DFT results

## α-gallium nitride, Li–Ge complex (Li<sub>Ga</sub>–Ge<sub>Ga</sub>), charge +1, spin 1, about C1 symmetry, nucleus: Ga with 4 N at 1.92 to 1.95 Å, 3.88 Å from the atom with the most spin
PBEsol on HSE06 geometries results
remark: the isotropic part lacks core polarization
isotropic ⁶⁹Ga hyperfine coupling a: -36.2 MHz
axial ⁶⁹Ga hyperfine coupling b (A∥ = a + 2b): 1.07 MHz